According to r²SCAN, an AlTi$_4$C$_2$S(11$\bar{2}$0) slab [P$\bar{6}$m2, no. 187] (slab thickness = 7.8 Å) has a density of states within about 0.2 eV of the Fermi level of 0.538 states/eV per atom.

According to MS0, a 2D sheet of monoclinic HfS2Se2Ta [C2/m] (4 layers thick) has a density of states within about 0.2 eV of the Fermi level of 0.382 states/eV per atom.

According to GGA-PBEsol, a Sn$_2$AgAuCo(11$\bar{2}$0) slab [P3m1, no. 156] (slab thickness = 6.5 Å) (remark: doubtful) has a density of states within about 0.2 eV of the Fermi level of 0.557 states/eV per atom, a spin polarisation near the Fermi level of -4.02 % and a largest spin moment on one atom of 0.515 μB.

According to WC, a Bi$_2$In$_3$La(001) slab [C2/c, no. 15] (slab thickness = 13.8 Å) (remark: doubtful) has a density of states within about 0.2 eV of the Fermi level of 0.428 states/eV per atom.

According to HSE06, RhMg$_2$Si [P6$_3$/mmc, no. 194] has a density of states within about 0.2 eV of the Fermi level of 0.181 states/eV per atom.

At the GGA-PBEsol level, a MoTa$_3$(101) slab [P4/nmm, no. 129] (slab thickness = 9.4 Å) shows a density of states within about 0.2 eV of the Fermi level of 0.943 states/eV per atom.

At the r2SCAN+SOC level, a PtZrGe(11$\bar{2}$0) slab [P6$_3$mc, no. 186] (slab thickness = 4.3 Å) shows a density of states within about 0.2 eV of the Fermi level of 0.467 states/eV per atom.

According to LDA, a (110)-oriented film of Pd$_2$Nb (thickness ≈ 9 Å) has a density of states within about 0.2 eV of the Fermi level of 0.810 states/eV per atom.

According to r²SCAN, LiC$_6$ [P6/mmm, no. 191] has a density of states within about 0.2 eV of the Fermi level of 0.152 states/eV per atom.

According to HSE06, a GaTi$_4$C$_2$S(11$\bar{2}$0) slab [P$\bar{6}$m2, no. 187] (slab thickness = 4.7 Å) has a density of states within about 0.2 eV of the Fermi level of 0.419 states/eV per atom.

According to GGA-PBEsol, TiTa$_2$SiC$_4$ [P3m1, no. 156] has a density of states within about 0.2 eV of the Fermi level of 0.457 states/eV per atom, a shear modulus (Hill average) of 74.95 GPa, a Young's modulus (Hill average) of 200.0 GPa, an elastic constant C11 of 321.1 GPa, an elastic constant C12 of 128.3 GPa and an elastic constant C13 of 142.1 GPa.

According to HSE06, the (110) surface of TiNb2Ru3 [P4/mmm] (10.7 Å film) has a density of states within about 0.2 eV of the Fermi level of 0.550 states/eV per atom.